Simulation summary

When Nb-doped m-Hf0.5Zr0.5O2 (space group P21/c), 12.5% Nb and 3.12% charge-compensating vacancies on the cation sites (0 GPa, Zr14Hf13Nb4O64 quasirandom supercell, single configuration) is calculated with DFT-r2SCAN, the tr(ε^S)/3 (static, relative) is 20.2, the minimum principal value of the static relative permittivity tensor at fixed strain is 16.6, the intermediate principal static dielectric constant (strain-clamped) is 21.1 and the highest principal component of the static clamped-strain permittivity is 22.8.